Calculated properties

C (space group Fd3̄m, No. 227), silicon replacing carbon at the Frank partial dislocation bordering an inserted extra plane, Burgers vector 1/3⟨111⟩, line along ⟨110⟩, fault plane (111), core structure: 5/7 ring, with every atom fourfold, one defect per 10.1 Å of line by HSE06 on r2SCAN geometries (remark: the same calculation in r2SCAN missed its lab check in Si) → binding energy to the dislocation (positive = attractive) at a Fermi level 0.15 eV above the VBM 3.41 eV, binding energy to the dislocation (positive = attractive) at a Fermi level 4.24 eV above the VBM 3.41 eV
a-InGaO (In:Ga = 2:1), Ga atom (bonded to 6 O; 3.72 Å from the defect) at an O vacancy holding one H (charge +1; as H on metal; the missing O was bonded to 4 In; nearest metals In at 2.2 Å, In at 2.2 Å, In at 2.4 Å, In at 2.6 Å and In at 3.6 Å) by r2SCAN (remark: not checked against measurements; a learned potential made the glass; without the cell's charged background, about 0.2 eV higher per unit of positive charge; with the core hole its sign may differ) → ΔEB(Ga 1s, initial state) with respect to the pristine-film Ga average -0.21 eV, Ga 1s binding energy shift in the initial-state approximation, relative to the same atom without the defect 0.09 eV
Y-O bond breaking by H₂O₂(aq), without O-O scission, in Y₂O₃ modeled as an YCl₂(H₂O)-OY(OH)₂(H₂O) cluster, 3 additional explicit waters, etchant concentration 1 mol/L, via initial coordination of the entering group to the metal by LC-ωPBE-D3(BJ)/SMD//B3LYP-D4 (remark: this method missed its lab check; the metal has fewer neighbors than in many solids, so may react far more easily than its film; the metal may hold too few waters; ωB97M-V's barriers on metals are below measured ones; forms with a further bridge, which can be much lower, were left out) → ΔG‡ at 25 °C (maximum rise in G from the reactants or any prior minimum) 42.8 kJ mol⁻¹, common logarithm of the transition-state theory (TST) rate per bond per second in 1 molar etchant at 25 °C 5.3
unsupported (101) nanosheet comprising 3 cationic layers of t-Hf₀.₅Zr₀.₅O₂ (P42/nmc), indexed with a = 3.6 Å, b = 3.6 Å, c = 5.2 Å, alternating Hf/Zr layers, coverage of 4 H₂O per 45 Å² surface cell on each side by PBEsol on r2SCAN+rVV10 geometries (remark: the same calculation in r2SCAN+rVV10 missed its lab check; the bare film is only metastable; it may have no barrier to the lower form; only metastable) → E_ads per H₂O on the clean slab (negative if exothermic) -1.094 eV
outward diffusion of O at the Sc-terminated ScSi(010) surface, axes c < a < b, 1.7 O atoms/nm², from its most stable site up to 2.15 Å deep to that on the surface by BEEF-vdW on rescaled rev-vdW-DF2 geometries (remark: not checked against measurements; run without spin, though it may be magnetic) → overall electronic energy barrier (w/o ZPVE) 1.34 eV
surface reaction SiHCl₃_ad → SiHCl₂_ad + Cl_ad on Si-terminated TaSi₂(101̄2) in the presence of 15.7 coadsorbed F per nm², slab cell with a surface area of 1.53 nm² by optB88-vdW//rev-vdW-DF2 (remark: the same calculation in rev-vdW-DF2 missed its lab check on clean surfaces' barriers; the layer has a lower arrangement that the search missed; the surface itself rearranges; counts from the reactant's rearranged layer; the top may be too high, as its layer is in a higher form than the reactant's; the search may have missed a lower arrangement of the layer; may include a further rebuilding of the surface; further bonds break past the saddle; it binds differently on the clean surface) → transition-state energy relative to that on the clean surface, both referenced to the gas phase 2.04 eV
the aqueous cleavage of the Si-N bond of Si(NH2)2(OH)-NHSiH3 (a cluster model of silicon nitride) by OH⁻, 4 further explicit waters, etchant at 1 mol/L, associative path by LC-ωPBE-D3(BJ)/SMD//B3LYP-D4 (remark: this method missed its lab check; ωB97M-V's Si-N barriers are far below those from measured etch rates) → ΔG‡ at 25 °C (maximum rise in G from the reactants or any prior minimum) 58.4 kJ mol⁻¹, common logarithm of the transition-state theory (TST) rate per bond per second in 1 molar etchant at 25 °C 2.6
CdTe (space group F4̄3m, No. 216), V_Cd at the Cd core of the 30° Shockley partial dislocation, Burgers vector 1/6⟨112⟩, line along ⟨110⟩, glide plane (111), core structure: glide set, unreconstructed, one defect per 18.5 Å of line by HSE06 on r2SCAN geometries (remark: the same calculation in r2SCAN missed its lab check in Si; includes the potential of a charged line, which depends on the cell) → binding energy to the dislocation in charge state -2 (positive = attractive) 1.37 eV